Simulation summary

## PtSnSe [P213], P substituting for Sn, 1 in 8
PBEsol results
calculated ε(lowest unoccupied) − ε(highest occupied): 0.000 eV

## trigonal Sr₂MgH₆ [P3̄m1], neutral lithium interstitial defect, vs. pure elements, 27 atoms/cell
PBEsol results
formation energy: 0.7 eV

## rhombohedral potassium hexafluorobromate(V) [R3̄], (112̄0) face, 11.3 Å thick film
LDA results
E_vac − E_CBM: 5.4 eV

## Ge4Si [P-1]
PBE results
lattice parameter a: 4.035 Å
unit cell dimension b: 5.699 Å
c lattice constant: 10.67 Å

## orthorhombic Ta₂WMoSi₈ [Cmm2]
PBE results
DOS within ~0.4 eV of EF: 0.247 states/eV per atom

## hexagonal NiSe [P63/mmc], (10-10) surface, 9.5 Å film
r2SCAN results
average nearest-neighbor distance: 2.448 Å
slab thickness between the outermost nuclei: 8.321 Å
minimum atomic pair distance r_min: 2.437 Å

## tetragonal zirconium titanate [I4̄m2], neutral titanium on the zirconium site, in-plane strain: +1.6% biaxial, plane: (001), cell size: 30 atoms, μi = μi(pure element)
LDA results
remark: doubtful: it includes the strain energy of another functional's geometry
formation energy: 1.5 eV

## orthorhombic WMoN₂ [Pmm2], neutral molybdenum on the tungsten site, 32-atom simulation cell
PBE results
DOS within ~0.4 eV of EF: 0.543 states/eV per atom

## monoclinic MgP₂TiS₆ [C2], two-dimensional (2D) nanosheet, 1 layer thick
r2SCAN results
remark: not the ground state
net spin moment: 0.2 μB/atom

## trigonal GaAlN₂ [P3m1], silicon replacing aluminum (site 3 of 3), dopant: Si, 16.7%
LDA results
remark: doubtful
calculated widest gap in the density of states around EF: 1.927 eV

## tetragonal ZnLa₂O₄ [I4/mmm]
PBEsol results
average electron effective mass: 0.55 mₑ

## MoN [P63/mmc]
r2SCAN results
ΔHf: -0.5 eV atom⁻¹
measured: MoN (phase not stated): formation enthalpy -17 kcal/mol